r2SCAN run on SrAu6Al [P4/mmm] finished: resistivity–mean free path product along the worst axis = 15.7 ×10⁻¹⁶ Ω m²